| compound | symmetry | functional | remark | relative energy (pyrite phase = 0) [meV per atom] |
|---|---|---|---|---|
| palladium ditelluride | Pbca, no. 61 | vdW-DF-cx | doubtful: it includes the strain energy of another functional's geometry | -4.810 |
| manganese disulfide | Pnnm, no. 58 | PET-OMat-S (machine-learned potential) | not the ground state; doubtful: it includes the strain energy of another functional's geometry | -19.62 |